First-principles data

crystal	space group	functional	result
CaAuZn2Ge	I4mm	DFT-PBEsol	lowest Γ-point phonon frequency excluding acoustic modes (imaginary reported as negative) 64.76 cm^-1
monoclinic As1 La4 P2 Se1	#10	DFT-PBEsol	lowest Γ-point phonon frequency excluding acoustic modes (imaginary reported as negative) 84.25 cm^-1
C14H10Ga2Cl4O4	P-1	rVV10	lowest Γ-point phonon frequency excluding acoustic modes (imaginary reported as negative) 48.74 cm^-1
trigonal Ca1 O6 Se1 Sn1	#149	DFT-PBEsol	lowest Γ-point phonon frequency excluding acoustic modes (imaginary reported as negative) 124.7 cm^-1; direction-averaged optical dielectric constant 3.739; orientationally averaged refractive index in the long-wavelength limit 1.934; birefringence (ne − no) -0.201
cubic Pt1 Ti7	#225	GFN1-xTB (tight binding)	lowest Γ-point phonon frequency excluding acoustic modes (imaginary reported as negative) 88.01 cm^-1
trigonal Ir2 Pb1 S6	#162	SevenNet-l3i5 (machine-learned potential)	lowest Γ-point phonon frequency excluding acoustic modes (imaginary reported as negative) 15.67 cm^-1
monoclinic Cd4 S3 Te2 Zn1	#8	Stillinger-Weber (force field)	lowest Γ-point phonon frequency excluding acoustic modes (imaginary reported as negative) 68.04 cm^-1
TiBiO3	Pm-3m	DFT-PBEsol	lowest Γ-point phonon frequency excluding acoustic modes (imaginary reported as negative) -75.74 cm^-1
NaScSn2O6	P4/mmm	SevenNet-l3i5+D3(BJ) (machine-learned potential)	lowest Γ-point phonon frequency excluding acoustic modes (imaginary reported as negative) -262.9 cm^-1
trigonal Be1 Na2 P2 Sn1	#156	SevenNet-l3i5 (machine-learned potential)	lowest Γ-point phonon frequency excluding acoustic modes (imaginary reported as negative) 47.61 cm^-1
tetragonal Ag1 Al1 Se4 Ti1	#82	PET-OMAD-S (machine-learned potential)	lowest Γ-point phonon frequency excluding acoustic modes (imaginary reported as negative) 38.56 cm^-1
trigonal Bi2 Sb1 Te3	#164	PET-OMat-S+D3(BJ) (machine-learned potential)	lowest Γ-point phonon frequency excluding acoustic modes (imaginary reported as negative) 18.56 cm^-1
orthorhombic Br2 Li1 O4 Sb3	#38	SevenNet-l3i5+D3(BJ) (machine-learned potential)	lowest Γ-point phonon frequency excluding acoustic modes (imaginary reported as negative) 59.88 cm^-1
cubic Cr6 Ga1 P1	#200	HSEsol	lowest Γ-point phonon frequency excluding acoustic modes (imaginary reported as negative) 189.8 cm^-1
monoclinic O4 Ta1 Ti1	#13	DFT-PBEsol	lowest Γ-point phonon frequency excluding acoustic modes (imaginary reported as negative) 60.89 cm^-1
tetragonal Al2 Cr1 Ir2 Ni1 Ti2	#115	DFT (LDA)	lowest Γ-point phonon frequency excluding acoustic modes (imaginary reported as negative) 117.5 cm^-1